DFT results

BaAl2C2 (P-3m1) by PET-MAD-S 1.6 (machine-learned potential) -> single-crystal elastic constant C44 78.64 GPa, VRH Poisson's ratio 0.173, speed of sound (longitudinal, polycrystalline) 6.929 km/s, transverse acoustic velocity vT in polycrystalline form 4.355 km/s, Debye temperature ΘD from the average sound velocity 574.8 K
HfW2AlN4 (P3m1) by GGA-PBEsol -> lowest q = 0 optical phonon frequency ν_opt (minus sign if imaginary) 30.01 cm-1
Ca2ScAg3 (P4/mmm) by HSE -> calculated band gap Eg 0.00 eV
yttrium disilicide (P6/mmm) by MS2 -> mean density of states in a window of roughly ±0.2 eV centred on EF 0.578 states/eV per atom, mean Fermi speed 7.074 10⁵ m/s
RhCo3Pt2 (P2/m) by PET-OMat-S (machine-learned potential) -> E_form -0.04 eV per atom
K3SeO4H (P-43m) by MACE-MPA-0 (machine-learned potential) -> lowest q = 0 optical phonon frequency ν_opt (minus sign if imaginary) 64.66 cm-1
Ga3AlPAs3 (Pmm2) by AM05 (remark: doubtful: it includes the strain energy of another functional's geometry) -> E_form -0.37 eV per atom
Nb2Mn3Si (R-3m) by GGA-PBEsol -> mean density of states in a window of roughly ±0.2 eV centred on EF 1.043 states/eV per atom, degree of spin polarisation around EF 48.58 %, largest local spin magnetic moment μ_spin 0.988 μB
MnAg2AuS4 (I-42m) by TM -> mean density of states in a window of roughly ±0.4 eV centred on EF 0.409 states/eV per atom, degree of spin polarisation around EF 50.80 %, largest local spin magnetic moment μ_spin 2.383 μB
MgZr3N (Pm-3m) by WC (remark: without LO-TO splitting) -> highest optical phonon frequency at Γ 541 cm-1
ZnCrF6 (R-3), under uniaxial strain of -1.2% in the [0001] direction by GGA-PBEsol -> atomic volume 12.1 Å³ per atom
Mo3PtSe8 (R-3) by HSE -> mean density of states in a window of roughly ±0.4 eV centred on EF 0.182 states/eV per atom, degree of spin polarisation around EF -72.09 %, largest local spin magnetic moment μ_spin 1.709 μB
Au3Ag (P-6m2) by WC -> mean density of states in a window of roughly ±0.2 eV centred on EF 0.293 states/eV per atom, mean Fermi speed 12.46 10⁵ m/s
Ge2SnTeS3 (Cm) by DFT-LDA (remark: doubtful: it includes the strain energy of another functional's geometry) -> mixing energy relative to Ge2SnTe4 and Ge2SnS4 in the C2/m structure 20.51 meV/atom
NbNi6Cd (P4/mmm) by GGA-PBEsol -> lowest q = 0 optical phonon frequency ν_opt (minus sign if imaginary) 117.6 cm-1
ScCuPtSn (F-43m) by r²SCAN+rVV10 -> atomic volume 16.9 Å³ per atom